First-principles data

Task: estimate the r2SCAN result for a Pb-for-Sb substitution in IrSbTe in P213 (1 in every 8 substituted).
Answer: lattice constant a 6.463 Å, mean dopant–neighbour distance over the 4 closest atoms 2.778 Å and lattice volume change on a per-atom basis 0.729 %

Q: What does r2SCAN+SOC give for Ga substituting for Al in Sc3CoAl3Sn2 in P31m (1 in 9) (remark: doubtful: it includes the strain energy of another functional's geometry)?
A: The ΔE_sub is 0.1 eV.

Task: estimate the BEEF-vdW result for Mn3Co5Ni2 in P4/mmm (remark: not the ground state).
Answer: net magnetic moment μ 1.0 Bohr magnetons per atom

Task: estimate the r2SCAN result for Pd2Au8Ag in C2/m.
Answer: N(E) within ~0.4 eV of E_F 0.304 states/eV per atom